Formula, Space group, Method, Remark, Hole mass (harmonic mean over directions) [m_e]
Sn2PtSe4S2, C2/m, rev-vdW-DF2, doubtful, 0.582